First-principles data

Within r2SCAN+rVV10, the band of the antisymmetric N-H stretch of NH2 bonded to Si (one mode per cell) at the reacting site before the step N-H* + N-HfCl3* → (N)2HfCl2* + HCl (earlier: HfCl4 binds at N-H and loses Cl as HCl) on β-Si$_{3}$N$_{4}$(0001) with 6.0 NH$_{2}$/nm² and 6.0 NH/nm² (1.5 nm² surface cell) (remark: not checked against measurements) is found to have an infrared intensity (per cell, field normal to the surface) of 1.5 km/mol.
The band of the Si-O stretch of OH bonded to Si (mixed with the motion of the slab's own bonds; 5 modes per cell) at the reacting site after the step O-SiMe3* + Al2Me6 → O-Al2Me5* + SiMe4 (earlier: SiMe3(NMe2) binds at O-H and loses NMe2 as HNMe2) on α-cristobalite SiO2(101) with 4.9 single silanols per nm² (1.6 nm² cell) was studied in r2SCAN+rVV10 (remark: not checked against measurements; the product may have lower forms), where its infrared intensity (per cell, field normal to the surface) equals 160 km/mol.
The band of the Si-Cl stretch of Cl bonded to Si (one mode per cell) at the reacting site after the step SnCl4(g) → SnCl3* + Cl* (at two bonded surface atoms (bare Si and bare Si)) on otherwise H-terminated Si(110) (1.3 nm² surface cell) was studied in r2SCAN+rVV10 (remark: not checked against measurements; the product may have lower forms), where its infrared intensity (per cell, field normal to the surface) equals 6.3 km/mol.